Simulation summary

Formula & Symmetry & System & Theory & Result \\
\hline
CoNiCu & P3m1, #156 & - & PET-OMat-S (machine-learned potential) & volume 11.1 Å³/atom \\
ordered Mo$_{0.5}$W$_{0.5}$Si$_{2}$ & P4/mmm, #123 & (1+1) SL & LAK & density of states within about 0.4 eV of the Fermi level 0.085 states/eV per atom \\
HfNbC$_{2}$ & P-6m2, #187 & - & LDA & calculated band gap 0.00 eV \\
Pt2NiPdGe4 & Pm & 1 + 1 superlattice & r²SCAN & density of states within about 0.4 eV of the Fermi level 0.287 states/eV per atom \\
ordered In$_{0.5}$Ga$_{0.5}$P$_{0.5}$Sb$_{0.25}$As$_{0.25}$ & P3m1, #156 & (1+1) SL & PET-MAD-S 1.6 (machine-learned potential) & elastic Debye temperature 270.9 K \\
MgSn2I6 & P-31m & - & LDA & density 5.185 g/cm³; mean distance to the nearest neighbour 2.942 Å; lattice constant a 7.473 Å; lattice constant c 6.774 Å; mean distance from I to its 3 nearest neighbours 3.043 Å \\
WS2 & - & sheet, two layers, turned 180°, S over a hollow & r2SCAN+rVV10 & calculated smallest direct gap 2.041 eV \\
TaNbCN & P3m1 & 4 + 4 superlattice & PBE & density of states within about 0.4 eV of the Fermi level 0.360 states/eV per atom \\
MoVS$_{4}$ & P-6m2, #187 & - & rev-vdW-DF2 & volume 17.4 Å³/atom \\
InAl2As2Bi & P3m1 & - & PET-OMat-S (machine-learned potential) & formation energy -0.16 eV/atom \\
MoRu$_{2}$Co & P-6m2, #187 & - & LDA & volume 13.0 Å³/atom \\
TiSnSi$_{2}$Ge$_{4}$ & P-42m, #111 & (1+1) SL & PBE & density 4.350 g/cm³; mean distance to the nearest neighbour 2.474 Å; lattice constant a 5.573 Å; lattice constant c 6.309 Å; mean distance from Sn to its 4 nearest neighbours 2.747 Å; mean distance from Ti to its 4 nearest neighbours 2.541 Å \\